W (110), bare, reaction [CH3S]* + HfCl4 → Cl* + [CH3S]HfCl3 at a full inhibitor layer of methanethiol (bound by MeSH → CH3S* + ½ H2; 8.1 per nm²), 1.48 nm² cell, gas at 10 Pa by transition-state theory on rev-vdW-DF2//r2SCAN+rVV10 (remark: not checked against measurements; from a constrained structure, not a true saddle; with estimated vibrations) → log10 of the rate constant from the adsorbed state in s⁻¹ at 250 °C -8.2
gaseous EtOH, name: ethanol by ωB97X-D3(BJ) → minimum C-H bond length 1.092 Å, length of the longest C–H bond 1.099 Å, C–C distance 1.515 Å, carbon–oxygen bond length 1.424 Å, oxygen–hydrogen bond length 0.960 Å
Ti (P63/mmc), Sb on Ti's site at the I2 stacking fault on (0001) by RPBE on r2SCAN geometries (remark: not checked against measurements; the reference site may not be converged) → segregation energy at the site closest to the fault plane (negative = bound) -0.408 eV
bare (110)-oriented molybdenum surface, C atom (in C8H10O2Ru; bonded to O and Ru, and to 3 Mo of the surface; one of 2 alike) of reacted tricarbonyl(2,3-dimethylbutadiene)ruthenium (split into C8H10O2Ru (on Mo) and CO (on Mo)), coverage 0.89 per nm² by PBEsol ΔSCF on r2SCAN+rVV10 geometries (remark: its lab check passed, but had no case like this; other products may be lower) → binding energy of the C 1s photoemission line (zero at the Fermi level, calibrated using one measured line) 284.77 eV
amorphous In-Ga-Zn-O (In:Ga:Zn = 1:1:4), In atom (bonded to 5 O; 3.83 Å from the defect) at an O vacancy (charge 0; the missing O was bonded to 1 In, 1 Ga and 1 Zn; nearest metals Ga at 1.4 Å, In at 1.8 Å, Zn at 2.5 Å, In at 3.5 Å and In at 3.5 Å) by DFT-r2SCAN (remark: such values missed their lab check, which had only other elements; a learned potential made the glass) → C_Q (e²qQ/h) of ¹¹⁵In -132 MHz, quadrupolar asymmetry 0.44
clean (111)-oriented platinum surface, one impact of a neutral 4 eV Xe atom, incident at 45° from the normal, on a line that passes 1.30 Å from Pt at the top and 0.93 Å from Pt at the top, slab at 0 K, depths below the host's highest atom, negative above it by r2SCAN molecular dynamics (remark: one trajectory, not a mean) → kinetic energy of the projectile at t = 160.2 fs 1.77 eV, kinetic energy of the projectile at t = 172.2 fs 1.65 eV, kinetic energy of the projectile at t = 250.2 fs 2.19 eV, kinetic energy of the projectile at t = 286.2 fs 2.28 eV, kinetic energy of the projectile at t = 322.2 fs 2.28 eV, kinetic energy of the projectile at t = 394.2 fs 2.21 eV
silicon nitride (P6₃/m), β-Si3N4-type structure, in tension along [2-1-10], other stresses relaxed by DFT-r2SCAN → length of the most stretched Si–N bond at 23.1% tensile strain 2.898 Å, length of the most stretched Si–N bond at 23.8% tensile strain 2.992 Å, length of the most stretched Si–N bond at 25% tensile strain 3.156 Å
(2×2)-O/Ru(0001) (0.25 ML, hcp hollow), S atom (bonded to H and C, and to Ru of the surface; donating an H bond to O) of intact adsorbed MeSH, coverage 0.99 per nm² by r2SCAN+rVV10 → bonded S–H distance 1.35 Å, bonded S–C distance 1.82 Å, r(S_ads–Ru_surf) 2.39 Å, hydrogen-bond distance from the donated H to the O acceptor 2.23 Å, height above the topmost non-hydrogen atom of the adsorbate-free surface 1.2 Å